Computed values

Compound  Symmetry  Method  Result
Au₃Ga  Cmcm  r2SCAN  ρλ along the worst axis 15.9 ×10⁻¹⁶ Ω m²
RbRhF5  Imma  r2SCAN  band gap pressure coefficient 0.6 meV/GPa; calculated volume deformation potential of the band gap a_V -0.02 eV; calculated dE_g^dir/d ln V -0.06 eV; d ln M/d ln V 0.08; inverse volume compressibility 28.7 GPa